Calculated properties

Crystal & Space group & System & Theory & Remark & Result \\
\hline
Ca$_{2}$MnI$_{6}$ & - & 2D form & r2SCAN+rVV10 & - & maximum spin magnetic moment on a single atom 4.656 μ_B \\
MgPd$_{2}$Zn & P4/mmm, No. 123 & - & DFT-HSE06 & - & calculated E$_{g}$ 0.00 eV \\
In$_{3}$AlAs$_{2}$Sb$_{2}$ & P1, No. 1 & neutral antimony vacancy (next to 1 Al and 3 In), 32-atom cell, μ$_{i}$ = μ$_{i}$(pure element) & DFT-HSE06 & doubtful: it includes the strain energy of another functional's geometry & defect formation energy 2.71 eV \\
Sr$_{6}$RhSb$_{2}$ & - & thin (10$\bar{1}$0)-oriented layer, thickness t ≈ 8 Å (ordered-cell indices), Na substitution at the outermost Sr sites & DFT-PBEsol & - & electronic DOS in a window of about ±0.2 eV centered on the Fermi energy 0.454 states/eV per atom \\
FePt3Ni2 & Cmmm & neutral Ni vacancy (site 2 of 3), 36-atom cell & DFT-r2SCAN & - & avg. 1NN radial relaxation around the defect (+ outward, − inward) -0.014 angstrom; largest displacement of a host atom 0.057 angstrom \\
CdHg$_{4}$Zn$_{3}$Te$_{8}$ & Cm, No. 8 & mercury-site antimony (site 1 of 4), site fraction 1/12 & optPBE-vdW & doubtful: it includes the strain energy of another functional's geometry & ΔE$_{sub}$ 0.96 eV \\
La$_{2}$HfRh$_{4}$Ge$_{3}$ & P$\bar{4}$m2, No. 115 & neutral hafnium self-interstitial, supercell size: 30 atoms & DFT-r2SCAN & - & electronic DOS in a window of about ±0.4 eV centered on the Fermi energy 0.551 states/eV per atom \\
Zr$_{2}$Cu$_{2}$GeSiP$_{2}$ & P$\bar{4}$m2, No. 115 & neutral zirconium self-interstitial, supercell size: 32 atoms & r2SCAN+SOC & - & electronic DOS in a window of about ±0.4 eV centered on the Fermi energy 0.264 states/eV per atom \\
RhPtPd$_{2}$Ga$_{2}$ & Pmc2$_{1}$, No. 26 & - & DFT-r2SCAN & - & mean atomic volume 14.5 Å3/atom \\
Cs$_{2}$KRbCa$_{4}$Bi$_{4}$ & I4mm, No. 107 & - & DFT-HSE06 & - & θ$_{D}$ from elastic constants 131.4 K \\
(0001)-oriented VAu$_{3}$ surface & P6$_{3}$/mmc, No. 194 & 9.2 Å thin film & MS-PBEl & not the ground state; doubtful: it includes the strain energy of another functional's geometry & surface energy 0.91 J m⁻² \\
(101)-oriented Zr$_{2}$Co$_{2}$Cu surface & P4/mbm, No. 127 & 12.2 Å thin film & r2SCAN+rVV10 & - & workfunction 3.56 eV \\